First-principles data

alpha-quartz silica, F on the O site (FO), spin magnetic moments of 1 and 0 μB in charge states 0 and -1, respectively, metastable in charge state 0; HSE06 + one-dimensional multiphonon theory (remark: one charge is never the lowest (negative U); it has rearranged away from the named sites; one vibration describes it poorly; other routes probably dominate; such values missed their lab check badly, and real capture can be far faster); hole trapping cross-section at 300 K, direct multiphonon mechanism, trap charge -1 before capture: 4.5e-19 cm²; hole trapping cross-section at 150 K, direct multiphonon mechanism, trap charge -1 before capture: 2.9e-19 cm²; hole trapping cross-section at 450 K, direct multiphonon mechanism, trap charge -1 before capture: 1.1e-18 cm²; direct multiphonon hole capture coefficient at 300 K for the defect in charge state -1: 2.6e-12 cm³/s; apparent activation energy Eσ for hole capture at charge -1, from the cross-section near 300 K: 0.04 eV